First-principles data

With r2SCAN+rVV10 with HSE06 band edges, we obtain for V3B2(201) on AlAs(110) (remark: this method failed a lab check: a barrier's change between two metals on one substrate) an n-SBH of 0.731 eV and a p-SBH of 1.25 eV.
Calculations on Hf on InP(001) with r2SCAN with HSE06 band edges (remark: this method failed a lab check: a barrier's change between two contacts on one III–V crystal; this method failed a lab check: a barrier's change between two nitrides or other such compounds on Si or Ge) yield an n-SBH of 0.292 eV and a p-SBH of 1.04 eV.
Calculations on the Ir(001)–LaAlO3(10−14) (rhombohedral perovskite type) interface with r2SCAN+rVV10 (remark: this method failed a lab check: a work of adhesion's change between two substrates) yield a work of separation (WoS) of 1.60 J m⁻², an adhesion energy Wad (capped at twice the metal's surface energy) of 1.60 J m⁻² and a wetting angle of 123 °.
With r2SCAN+rVV10, we obtain for R-3m Sb(0001) on P63mc MoN(11-20) a work of interfacial separation of 1.44 J m⁻², a shortest interfacial contact distance of 2.76 angstrom and a ΔΦ (Sb relative to MoN) of 0.0841 eV.
With r2SCAN meta-GGA, we obtain for MgTi4N5 [Immm] a formation enthalpy of -1.80 eV atom⁻¹.
Calculations on a CaSb2O6(10-12)/tetragonal ZrO2(001) junction with r2SCAN+rVV10 yield a work of interfacial separation of 1.39 J m⁻², a shortest interfacial contact distance of 2.04 angstrom and an interfacial dipole energy of 0.360 eV.
With r2SCAN+rVV10, we obtain for the Ag(111)–CaTiO3(001) (orthorhombic perovskite type) interface (remark: this method failed a lab check: a work of adhesion's change between two substrates) a work of separation (WoS) of 0.700 J m⁻², an adhesion energy Wad (capped at twice the metal's surface energy) of 0.699 J m⁻² and a wetting angle of 116 °.
With r2SCAN+rVV10, we obtain for a TaS2(0001)/Sr2PdO3(101) junction a shortest interfacial contact distance of 2.87 angstrom and an interfacial dipole energy of 3.84 eV.
Calculations on Al(110) on KMgF3(110), fit 3 with r2SCAN+rVV10 with HSE06 band edges (remark: this method failed a lab check: a barrier's change between two metals on one substrate) yield an n-SBH of 2.51 eV and a p-SBH of 7.29 eV.
Calculations on the Ti(0001)–KCl(001) (rock salt type) interface with r2SCAN+rVV10 yield an equilibrium interfacial distance d0 of 2.00 angstrom.
Calculations on a Ti2AlN(0001)/CaMg2As2(10-11) junction, fit 2 with r2SCAN+rVV10 (remark: this method failed a lab check: work of separation) yield a work of interfacial separation of 1.93 J m⁻².
Calculations on a CoAl2O4(100)/SrBi2Ta2O9(100) junction with r2SCAN+rVV10 yield a work of interfacial separation of 3.63 J m⁻², a shortest interfacial contact distance of 1.89 angstrom and an interfacial dipole energy of 1.09 eV.